Simulation summary

Compound; Symmetry; Method; Bulk elastic modulus [GPa]
BaAgAsTe3; No. 11; PET-OMAD-S (machine-learned potential); 29